Computed values

Calculations on monoclinic CsMnSe2 (C2/c, #15) with r²SCAN+rVV10, with faces that a learned potential relaxed and DFT didn't yield an E_form of a 5 nm particle from MLFF-relaxed slabs not re-relaxed in DFT of -1.004 eV atom⁻¹. With PBEsol, with faces that a learned potential relaxed and DFT didn't, we obtain for CaIn2O4 (Fd-3m) an E_form of a 5 nm particle from MLFF-relaxed slabs not re-relaxed in DFT of -1.908 eV atom⁻¹. With r²SCAN, with faces that a learned potential relaxed and DFT didn't, we obtain for tetragonal YAsTe (P4/nmm, #129) an E_form of a 5 nm particle from MLFF-relaxed slabs not re-relaxed in DFT of -1.170 eV atom⁻¹. Calculations on orthorhombic Mg4V2O9 (Ibam, #72) with r²SCAN+U, with faces that a learned potential relaxed and DFT didn't yield an E_form of a 5 nm particle from MLFF-relaxed slabs not re-relaxed in DFT of -2.588 eV atom⁻¹. With r²SCAN+rVV10, with faces that a learned potential relaxed and DFT didn't, we obtain for rhombohedral K2Y5Bi4Se2 (R-3m, #166) an E_form of a 5 nm particle from MLFF-relaxed slabs not re-relaxed in DFT of -1.184 eV atom⁻¹. With PBEsol, with faces that a learned potential relaxed and DFT didn't, we obtain for rhombohedral Y2O3 (yttrium oxide) (R-3c, #167) an E_form of a 5 nm particle from MLFF-relaxed slabs not re-relaxed in DFT of -3.436 eV atom⁻¹. With r²SCAN, with faces that a learned potential relaxed and DFT didn't, we obtain for orthorhombic KTlLa4O4Te3 (Cmmm, #65) an E_form of a 5 nm particle from MLFF-relaxed slabs not re-relaxed in DFT of -2.579 eV atom⁻¹. Calculations on monoclinic NaNi2O4 (P21/m, #11) with r²SCAN+U, with faces that a learned potential relaxed and DFT didn't yield an E_form of a 5 nm particle from MLFF-relaxed slabs not re-relaxed in DFT of -1.070 eV atom⁻¹. Calculations on cubic Ti6IrSi (Pm-3, #200) with r²SCAN, with faces that a learned potential relaxed and DFT didn't yield an E_form of a 5 nm particle from MLFF-relaxed slabs not re-relaxed in DFT of -0.254 eV atom⁻¹. Calculations on Li3GaN2 (Ia-3) with r²SCAN, with faces that a learned potential relaxed and DFT didn't yield an E_form of a 5 nm particle from MLFF-relaxed slabs not re-relaxed in DFT of -0.572 eV atom⁻¹. Calculations on rhombohedral Hf5BN3 (R-3m, #166) with r²SCAN, with faces that a learned potential relaxed and DFT didn't yield an E_form of a 5 nm particle from MLFF-relaxed slabs not re-relaxed in DFT of -1.141 eV atom⁻¹. Calculations on B2O3 (P-6) with r²SCAN, with faces that a learned potential relaxed and DFT didn't yield an E_form of a 5 nm particle from MLFF-relaxed slabs not re-relaxed in DFT of -2.404 eV atom⁻¹. With r²SCAN, with faces that a learned potential relaxed and DFT didn't, we obtain for Ag3Nb4O12 (R-3) an E_form of a 5 nm particle from MLFF-relaxed slabs not re-relaxed in DFT of -2.063 eV atom⁻¹. With r²SCAN+U+rVV10, with faces that a learned potential relaxed and DFT didn't, we obtain for orthorhombic La2Cu3O6 (Cmmm, #65) an E_form of a 5 nm particle from MLFF-relaxed slabs not re-relaxed in DFT of -1.963 eV atom⁻¹. Calculations on SrBi2O4 (C2/m) with r²SCAN+rVV10, with faces that a learned potential relaxed and DFT didn't yield an E_form of a 5 nm particle from MLFF-relaxed slabs not re-relaxed in DFT of -1.853 eV atom⁻¹. Calculations on trigonal Cd17Te2 (P321, #150) with r²SCAN+rVV10, with faces that a learned potential relaxed and DFT didn't yield an E_form of a 5 nm particle from MLFF-relaxed slabs not re-relaxed in DFT of 0.047 eV atom⁻¹. With r²SCAN, with faces that a learned potential relaxed and DFT didn't, we obtain for hexagonal Hg3In2O6 (P63/mcm, #193) an E_form of a 5 nm particle from MLFF-relaxed slabs not re-relaxed in DFT of -0.863 eV atom⁻¹. With PBEsol, with faces that a learned potential relaxed and DFT didn't, we obtain for tetragonal W5As4 (I4/m, #87) an E_form of a 5 nm particle from MLFF-relaxed slabs not re-relaxed in DFT of 0.144 eV atom⁻¹. With r²SCAN+rVV10, with faces that a learned potential relaxed and DFT didn't, we obtain for cubic Li4TaCu3P4 (P-43m, #215) an E_form of a 5 nm particle from MLFF-relaxed slabs not re-relaxed in DFT of -0.508 eV atom⁻¹. Calculations on cubic KPO3 (potassium metaphosphate) (P213, #198) with BEEF-vdW, with faces that a learned potential relaxed and DFT didn't yield an E_form of a 5 nm particle from MLFF-relaxed slabs not re-relaxed in DFT of -2.208 eV atom⁻¹. Calculations on tetragonal Zr5In4 (P4/mmm, #123) with r²SCAN, with faces that a learned potential relaxed and DFT didn't yield an E_form of a 5 nm particle from MLFF-relaxed slabs not re-relaxed in DFT of -0.098 eV atom⁻¹. With r²SCAN+rVV10, with faces that a learned potential relaxed and DFT didn't, we obtain for trigonal CsHf12Sb6P6Te3 (P31m, #157) an E_form of a 5 nm particle from MLFF-relaxed slabs not re-relaxed in DFT of -0.898 eV atom⁻¹. With r²SCAN+rVV10, with faces that a learned potential relaxed and DFT didn't, we obtain for Ag2ZnSnTe4 (I-42m) (face: (0 0 1)) an E_form of a 5 nm particle from MLFF-relaxed slabs not re-relaxed in DFT of -0.112 eV atom⁻¹. With PBEsol, with faces that a learned potential relaxed and DFT didn't, we obtain for calcium metaborate(I) an E_form of a 5 nm particle from MLFF-relaxed slabs not re-relaxed in DFT of -2.688 eV atom⁻¹.